1. C (space group Fd-3m), Mn on C's site, charge -1: GGA-PBEsol (remark: from a small supercell, whose images affect the defect strongly) onsite force constant Φii of the manganese atom along any direction 44.6 eV/Å²
2. 4H-SiC (space group P63mc), Mn on the Si site, -2 charge state with 5 unpaired electrons, at the Si k site of the 4H polytype: r²SCAN on-site force constant of Mn along the softest direction 14.6 eV/Å², middle eigenvalue of the on-site force-constant matrix of Mn 14.6 eV/Å², on-site IFC of Mn (stiffest axis) 15.7 eV/Å²